crystal  space group  functional  result  experiment
SnSeS  R3m, no. 160  vdW-DF-cx  formation energy per atom -0.37 eV atom⁻¹  -
zinc silicon nitride  Pmc2_1, no. 26  HSE06, of the electrons alone, at long wavelengths  optical index n 2.150; optical birefringence 0.045  ZnSiN2 (Pna21): refractive index 2.179 (film, at 676.4 nm, in the basal plane, TE min guided mode, assumed to be n_x)